When Cu2ZnInS4 (I-42m, no. 121) is calculated with r²SCAN, the bulk elastic modulus is 78 GPa.